First-principles data

crystal & space group & case & method & mean nearest-neighbour distance [Å] & film thickness measured between the outermost atomic centers [Å] & shortest interatomic distance [Å] \\
\hline
Pb₆S₅Se & #12 & (100) slab, 19.2 Å thin film & DFT-PBE & 2.871 & 17.02 & 2.773 \\